Simulation summary

We ran phonons at Γ and the response to a field (r2SCAN+rVV10) on tetragonal ordered MgTe0.8S0.2 in I-4 (temperature: 900, bands: hse06, carriers: electrons, doping: 19) and found that its static relative permittivity supplied to AMSET is 7.2 and its effective PO phonon energy ħω_PO is 39 meV.
When monoclinic Ge2TeSe2 in Cc is calculated with HSE, the calculated bandgap energy is 1.68 eV.
We ran r²SCAN on double perovskite Gd2ZnTiO6 and found that its thermal-conductivity-weighted median phonon mean free path at 300 K from r2SCAN BTE calculations is 38.9 nm and its four-phonon contribution to the total scattering rate of heat-carrying phonons at 300 K (BTE, r2SCAN) is 8.6 %.
We ran strained cells' stresses (r2SCAN+rVV10) on tetragonal HgBeTe2 in I-42d and found that its longitudinal elastic constant cl (input to AMSET) is 85 GPa.